formula & space group & case & method & isotropic on-site force constant of Re [eV/Å²] \\
\hline
MgO & Fm-3m & Re_Mg, charge +2, 3 unpaired electrons & DFT-PBEsol & 35.3 \\